{"compound": "Ca3PtAl3Sn2", "space_group": "P-62m, No. 189", "method": "vdW-DF3-opt1", "calculated band gap [eV]": 0.00}